DFT results

* reaction Ni(tmeda)Cl<sub>2</sub>* + AlI<sub>3</sub>* → Ni(tmeda)Cl* + AlClI<sub>3</sub>* on Al-terminated Ni<sub>2</sub>Al<sub>3</sub>(10-11), tmeda: tetramethylethylenediamine: rev-vdW-DF2 (remark: this method missed its lab check; further bonds break past the saddle) activation barrier from reactants adsorbed at infinite separation 0.30 eV
* the reaction Ru(C2H5)Cp(CO)2* + H* → RuCp(CO)2* + C2H6* on Ru(10-11): optB88-vdW//rev-vdW-DF2 (remark: the same calculation in rev-vdW-DF2 missed its lab check; the barrier may be far too high, as the path may not begin at the reactant's lowest pose) activation barrier from reactants adsorbed at infinite separation 1.63 eV